When the (10-14) surface of LiAg3Ta4O12 (space group R3c) is calculated with r²SCAN, the E$_{surf}$ is 1.12 J/m^2.

We ran G0W0 with the Bethe-Salpeter equation (from r²SCAN) on PdSe2O5 (space group C2/c) and found that its calculated optical energy gap from BSE on top of G0W0 is 1.84 eV, its lowest direct exciton energy (G0W0+BSE) is 1.84 eV and its calculated excitonic binding energy entering the optical bandgap is 1.13 eV.